First-principles data

PBEsol run on single Rh adatom at an Sn-substituted A-type step of Rh(111), with every second edge atom replaced by Sn (remark: the same calculation in r2SCAN+rVV10 missed its lab check on metal adatoms; the added element's arrangement is assumed) finished: step-foot adsorption energy, E_ads = E(slab+atom) − E(slab) − E(atom) = -6.157 eV
PBEsol run on isolated Cu adatom at an W-alloyed B-type step edge on Cu(111) (W in alternate edge sites) (remark: the same calculation in r2SCAN+rVV10 missed its lab check on metal adatoms; the adatom is partly embedded, or the surface buckles under it; the added element's arrangement is assumed) finished: step-foot adsorption energy, E_ads = E(slab+atom) − E(slab) − E(atom) = -4.077 eV
PBEsol run on single Ir adatom at an Si-substituted A-type step of Ir(111), with every second edge atom replaced by Si (remark: the same calculation in r2SCAN+rVV10 missed its lab check on metal adatoms; the added element's arrangement is assumed) finished: step-foot adsorption energy, E_ads = E(slab+atom) − E(slab) − E(atom) = -7.822 eV
r2SCAN+rVV10 run on isolated Mo adatom at an Ni-alloyed close-packed step edge on Mo(110) (Ni in alternate edge sites) (remark: this method missed its lab check on metal adatoms; the adatom is metastable, as it's lower once it enters or rearranges the surface; the slab's magnetism may be an artefact; the added element's arrangement is assumed) finished: step-foot adsorption energy, E_ads = E(slab+atom) − E(slab) − E(atom) = -5.419 eV
PBEsol run on single Rh adatom at an A step (with a square microfacet) of Ru(0001) (remark: the same calculation in r2SCAN+rVV10 missed its lab check on metal adatoms) finished: step-foot adsorption energy, E_ads = E(slab+atom) − E(slab) − E(atom) = -6.878 eV
PBEsol run on one adsorbed Pt atom at a B-type step (triangular, {111}-like step face) on Pt(111) (remark: the same calculation in r2SCAN+rVV10 missed its lab check on metal adatoms) finished: step-foot adsorption energy, E_ads = E(slab+atom) − E(slab) − E(atom) = -5.833 eV
r2SCAN+rVV10 run on single Ru adatom at an A step (with a square microfacet) of Ni(111) (remark: this method missed its lab check on metal adatoms) finished: step-foot adsorption energy, E_ads = E(slab+atom) − E(slab) − E(atom) = -5.691 eV
r2SCAN+rVV10 run on single Mo adatom at a triangular-microfacet step edge (B step) on the (111) face of Al (remark: this method missed its lab check on metal adatoms; the adatom is metastable, as it's lower once it enters or rearranges the surface; functionals disagree on its spin) finished: step-foot adsorption energy, E_ads = E(slab+atom) − E(slab) − E(atom) = -4.014 eV
r2SCAN+rVV10 run on single Ir adatom at a close-packed step of fcc Co(100) (remark: this method missed its lab check on metal adatoms; the adatom is metastable, as it's lower once it enters or rearranges the surface) finished: step-foot adsorption energy, E_ads = E(slab+atom) − E(slab) − E(atom) = -6.785 eV
RPBE run on stepped W(110) surface with a single Ru adatom at a close-packed step (remark: the same calculation in r2SCAN+rVV10 missed its lab check on metal adatoms) finished: step-foot adsorption energy, E_ads = E(slab+atom) − E(slab) − E(atom) = -6.198 eV
PBEsol run on a single Re adatom at an A step (with a square microfacet) of Re(0001) (remark: the same calculation in r2SCAN+rVV10 missed its lab check on metal adatoms) finished: step-foot adsorption energy, E_ads = E(slab+atom) − E(slab) − E(atom) = -8.455 eV
PBEsol run on a single Ag adatom at a B step (with a triangular microfacet) of Ag(111) (remark: the same calculation in r2SCAN+rVV10 missed its lab check on metal adatoms) finished: step-foot adsorption energy, E_ads = E(slab+atom) − E(slab) − E(atom) = -2.880 eV